First-principles data

Compound, Space group, System, experiment, Method, Result
Cd2AsI, "P3m1, #156", sheared by +4.5% between the [0001] and [1-100] axes, -, PET-OMAD-S+D3(BJ) (machine-learned potential), min. optical phonon freq. at Γ (imag. as negative) 32.57 cm^-1
MoZrN2, "P-6m2, #187", -, -, MACE-MPA-0 (machine-learned potential), min. optical phonon freq. at Γ (imag. as negative) -77.12 cm^-1
Sb2Se2Te, -, "nanosheet, -1.5% equibiaxial in-plane strain", -, r2SCAN, min. optical phonon freq. at Γ (imag. as negative) 53.61 cm^-1
rock-salt NaF, "Fm-3m, #225", (111)-plane biaxial strain: -2%, "unstrained NaF (Fm-3m): electronic permittivity = 1.74, refractive index = 1.326 (single crystal, average index)", PBE, "min. optical phonon freq. at Γ (imag. as negative) 242.2 cm^-1; mean high-frequency relative permittivity 1.858; n_avg (long-wavelength limit, mean over directions) 1.363; birefringence Δn (ne − no) 0.000"
HgZnS2, P3m1, on the lattice of HgZnSe2, -, PBE, min. optical phonon freq. at Γ (imag. as negative) 43.93 cm^-1
B2 RuSc, -, (111)-plane biaxial strain: +1%, -, PET-OMAD-S (machine-learned potential), min. optical phonon freq. at Γ (imag. as negative) 208.4 cm^-1
antifluorite K2Te, -, sheared by +5.4% between the [001] and [110] axes, -, PBE, "min. optical phonon freq. at Γ (imag. as negative) 92.30 cm^-1; mean high-frequency relative permittivity 3.483; n_avg (long-wavelength limit, mean over directions) 1.866"
Zn4GeSiO8, I-4, -, -, PBE, min. optical phonon freq. at Γ (imag. as negative) 95.73 cm^-1
NbK3O8, "I-42m, #121", -, -, PBE, "min. optical phonon freq. at Γ (imag. as negative) 31.01 cm^-1; mean high-frequency relative permittivity 2.681; n_avg (long-wavelength limit, mean over directions) 1.637; birefringence Δn (ne − no) -0.007"
WSiC2, P63mc, -, -, LDA, min. optical phonon freq. at Γ (imag. as negative) 59.02 cm^-1
SnAl2ZnO6, "P-3m1, #164", (0001)-plane biaxial strain: -2%, -, SevenNet-l3i5+D3(BJ) (machine-learned potential), min. optical phonon freq. at Γ (imag. as negative) 49.77 cm^-1
Al2GaPAs2, "I-4m2, #119", (001)-plane biaxial strain: +3%, -, PET-OMAD-S (machine-learned potential), min. optical phonon freq. at Γ (imag. as negative) 80.58 cm^-1
BaHfS3, I4/mcm, -, -, PBEsol, min. optical phonon freq. at Γ (imag. as negative) 40.83 cm^-1
ordered TaW0.5Mo0.5P2, "Pm, #6", -, -, PET-OMat-S (machine-learned potential), min. optical phonon freq. at Γ (imag. as negative) 113.7 cm^-1
MoH, "P4_2/mmc, #131", -, -, PET-OMAD-S (machine-learned potential), min. optical phonon freq. at Γ (imag. as negative) 44.65 cm^-1
SnAl2SrO6, "R32, #155", -, -, SevenNet-l3i5 (machine-learned potential), min. optical phonon freq. at Γ (imag. as negative) -215.8 cm^-1